According to transition-state theory on r²SCAN+rVV10, the reaction C4H7O2* → C4H7O* + O* at a full inhibitor layer of butanoic acid (bound by nPrCOOH → C4H7O2* + ½ H2; 5.6 per nm²) on bare TiN(100) (1.78 nm² cell) (remark: this method missed its lab check on layers' densities and losses; with estimated vibrations) has a log₁₀(Af/s⁻¹) at 250 °C of 13.3 and a log10(kf/s⁻¹) at 250 °C of -8.8.
At the transition-state theory on rev-vdW-DF2//r²SCAN+rVV10 level, the reaction O-[C3H9Si]* + ZrCl4 → O-ZrCl3* + [C3H9Si]Cl at a full inhibitor layer of (dimethylamino)trimethylsilane (bound by SiMe3(NMe2) + H* → SiC3H9* + C2H7N; 2.5 per nm²) on a-HfO2 (6.7 OH/nm²) (1.19 nm² surface unit cell, gas-phase pressure of 10 Pa) (remark: not checked against measurements; one patch of a glass that a learned potential made; with estimated vibrations) shows a log10 of the site-normalised net rate (s⁻¹) at 150 °C, parallel reactions not considered of -5.3, a log10 of the site-normalised net rate (s⁻¹) at 250 °C, parallel reactions not considered of -4.6 and a log10 of the site-normalised net rate (s⁻¹) at 350 °C, parallel reactions not considered of -4.0.
At the transition-state theory on r²SCAN+rVV10 level, (tert-butylimido)tris(dimethylamido)tantalum adsorbed on a full inhibitor layer of aniline (bound by aniline → C6H6N* + ½ H2; 2.7 per nm²), less one molecule per cell, on bare W(110) (1.48 nm² cell) (remark: not checked against measurements; its electronic state is in doubt; with estimated vibrations) shows an Arrhenius activation energy of molecular desorption at 250 °C of 1.09 eV, a log10 A (s⁻¹), molecular desorption, 250 °C of 19.8, a log10 of the molecular desorption rate constant in s⁻¹ at 150 °C of 6.8, a log10 of the molecular desorption rate constant in s⁻¹ at 250 °C of 9.3 and a log10 of the molecular desorption rate constant in s⁻¹ at 350 °C of 10.9.
At the transition-state theory on rev-vdW-DF2//r²SCAN+rVV10 level, the reaction MoCl5 → MoCl4* + Cl* at a full inhibitor layer of aniline (bound by aniline → C6H6N* + ½ H2; 4.0 per nm²), less one molecule per cell, on Ru(0001)-(2×2)-O (0.25 ML, hcp sites) (1.76 nm² surface unit cell, gas-phase pressure of 10 Pa) (remark: not checked against measurements; the product can fall back, so it assumes a further step that takes 1 s; with estimated vibrations) shows a log10 of the site-normalised net rate (s⁻¹) at 250 °C, parallel reactions not considered of -6.5, a log10 of the site-normalised net rate (s⁻¹) at 400 °C, parallel reactions not considered of -4.9 and a log10 of the site-normalised net rate (s⁻¹) at 550 °C, parallel reactions not considered of -3.9.
At the r²SCAN+rVV10 level, the reaction O-H* + Ru(tmm)(CO)3 → O-Ru(CO)3(tmm·H)* (Ru(tmm)(CO)3 = tricarbonyl(trimethylenemethane)ruthenium) at a full inhibitor layer of 1,3-diisopropylimidazol-2-ylidene (bound by IiPr + H* → C9H17N2*; 0.7 per nm²) on amorphous SiO2 with 4.1 OH per nm² (1.45 nm² cell) (remark: one patch of a glass that a learned potential made; the slab has a lower form) shows a H–C distance of the forming or breaking bond in the activated complex of 1.89 angstrom, a Ru–O distance of the forming or breaking bond in the activated complex of 2.77 angstrom, an O–H distance of the forming or breaking bond in the activated complex of 0.99 angstrom and a Ru–C distance of the forming or breaking bond in the activated complex of 3.11 angstrom.